DFT results

| compound | space group | case | functional | result |
|---|---|---|---|---|
| Zr2GeSiS2 | P-4m2 | +1.6% biaxial strain in the (001) plane, other dimensions held | GGA-PBEsol | wavenumber of the lowest-lying optical phonon at the Brillouin zone centre (negative if imaginary) 121.2 cm⁻¹ |
| ZrTiSr2O6 | I4/m | - | GGA-PBEsol | wavenumber of the lowest-lying optical phonon at the Brillouin zone centre (negative if imaginary) -32.01 cm⁻¹; average high-frequency dielectric constant 5.384; mean long-wavelength refractive index 2.320; double refraction (ne − no) 0.019 |
| Cu3CsS2 | P-3m1 | -4.5% uniaxial strain along [1-100] | GGA-PBE | wavenumber of the lowest-lying optical phonon at the Brillouin zone centre (negative if imaginary) 49.96 cm⁻¹; average high-frequency dielectric constant 4.832; mean long-wavelength refractive index 2.198 |
| Cs2Ni3ZrF12 | R-3m | - | PET-OMat-S (machine-learned potential) | wavenumber of the lowest-lying optical phonon at the Brillouin zone centre (negative if imaginary) 33.65 cm⁻¹ |